At the r²SCAN+rVV10 level, the band of the O-H stretch of weakly hydrogen-bonded OH bonded to Si (the lower in wavenumber of 2 such; 3 modes per cell) at the reacting site before the step O-H* + Hf(OiPr)4 → O-Hf(OiPr)3* + iPrOH on (101) surface of α-cristobalite SiO₂ with 4.9 Q³ silanols/nm² (1.6 nm² cell) (remark: such values missed their lab check in r2SCAN+rVV10) shows an intensity-weighted harmonic frequency ΣI_iω_i/ΣI_i of 3696 cm^-1 and a harmonic freq. (deuterated, H → D) of 2692 cm^-1.
At the rev-vdW-DF2 level, the band of the Si-N stretch of NH2 bonded to Si (mixed with the motion of the slab's own bonds; 2 modes per cell) at the reacting site after the step N-H* + RuCp2 → N-Ru(C5H5)* + CpH on β-Si₃N₄(0001) covered with NH₂ (6.0 nm⁻²) and NH (6.0 nm⁻²) (1.5 nm² cell) (remark: such values missed their lab check in r2SCAN+rVV10; the product may have lower forms) shows an intensity-weighted harmonic frequency ΣI_iω_i/ΣI_i of 837 cm^-1.
At the hybrid DFT (HSE06) level, Li at an interstitial site complexed with a substitutional Al atom in diamond-cubic Ge [Fd-3m, cubic] (at the measured lattice, charge 0, C3v symmetry, local vibrational mode: the 2nd highest of 4, 2-fold degenerate) shows a harmonic wavenumber for a supercell of 64 lattice sites with single-k-point sampling of 368 cm^-1.
At the r²SCAN+rVV10 level, the band of the bend of CH bonded to two C and Co (mixed with the C-C stretch of CH bonded to two C and Co; the 3rd highest in wavenumber of 6 such; 2 modes per cell) at the reacting site after the step CoCp(CO)2 → Co(C5H5)(CO)* + CO* on adsorbate-free Mo(110) (1.1 nm² cell) (remark: such values missed their lab check in r2SCAN+rVV10; the product may have lower forms) shows an intensity-weighted harmonic frequency ΣI_iω_i/ΣI_i of 1062 cm^-1.
At the DFT (r2SCAN) level, F at an interstitial site complexed with substitutional Be on the Si site in 4H-CSi (4H polytype, charge -1, C1 symmetry, local vibrational mode: the 3rd highest of 5, in a phonon gap) (remark: its lab check passed, but had no case like this) shows a ν_harm of 713 cm^-1 and a harmonic vibrational frequency with carbon-13 substituted for carbon-12 at a neighbouring site 1.80 Å from the defect's beryllium atom of 707 cm^-1.
At the r²SCAN+rVV10 level, the band of the antisymmetric C-H stretch of CH3 bonded to N (mixed with the symmetric C-H stretch of CH3 bonded to N; the 3rd highest in wavenumber of 3 such; one mode per cell) at the reacting site after the step Hf(NMe2)4 → Hf(NMe2)3* + NMe2* on bare (10-10) facet of GaN (1.0 nm² cell) (remark: the product may have lower forms) shows a ν̃_harm of 2950 cm^-1 and a fundamental frequency in the Morse oscillator model of 2819 cm^-1.
According to DFT (r2SCAN), substitutional C on the O site complexed with substitutional C on the O site in corundum (Al₂O₃) (charge +1, C1 symmetry, local vibrational mode: the only one, mainly a stretch of C-C) (remark: its lab check passed, but had no case like this) has a ν_harm of 1529 cm^-1 and a harmonic vibrational frequency with carbon-13 substituted for both of the defect's carbon-12 atoms of 1469 cm^-1.
According to HSE06 at r²SCAN's lattice, N at an interstitial site complexed with substitutional Ti on the Hf site in m-HfO₂ (charge +2, C1 symmetry, local vibrational mode: the 2nd highest of 2, an asymmetric O-N-O stretch) (remark: its lab check passed, but had no case like this) has a ν_harm of 1041 cm^-1.
At the DFT (r2SCAN) level, a missing O atom complexed with substitutional P on the Ge site in alpha-quartz GeO₂ [P3₁21, trigonal] (charge -1, C1 symmetry, local vibrational mode: the 2nd highest of 7, mainly a stretch of O-P) (remark: its lab check passed, but had no case like this) shows a ν_harm of 1058 cm^-1 and a harmonic vibrational frequency with ¹⁸O substituted for ¹⁶O at an O site 1.55 Å from the defect P atom of 1023 cm^-1.
According to rev-vdW-DF2, the band of the bend of CH bonded to two C and Ru (mixed with the C-C stretch of CH bonded to two C and Ru; bend of CH bonded to two C and two Ru; the 3rd highest in wavenumber of 6 such; 2 modes per cell) at the reacting site before the step C5H5* → C5H4* + H* (earlier: Cp is adsorbed alone) on adsorbate-free Ru(0001) (1.0 nm² cell) (remark: such values missed their lab check in r2SCAN+rVV10) has an intensity-weighted harmonic frequency ΣI_iω_i/ΣI_i of 1025 cm^-1.
At the DFT (PBEsol) level, the band of the antisymmetric deformation of SiH3 bonded to O (mixed with the bend of OH bonded to Ga and In; the higher in wavenumber of 2 such; one mode per cell) at the reacting site after the step O-H* + SiH3(NiPr2) → O-SiH3* + HNiPr2 on amorphous InGaZnO₄ with a surface OH density of 6.9 nm⁻² (1.2 nm² cell) (remark: such values missed their lab check in r2SCAN+rVV10; one small patch, and a learned potential made the glass; the product may have lower forms) shows a ν̃_harm of 932 cm^-1.
At the DFT (PBEsol) level, the band of the symmetric Si-H stretch of SiH2 bonded to two Ge (one mode per cell) at the reacting site before the step SiH2* → SiH* + H* (bridging neighbouring atoms of two dimers in one row (Ge and Ge)) on otherwise clean Si(001) (2 × 1), top layer Ge (2.4 nm² cell) shows a ν̃_harm of 2063 cm^-1.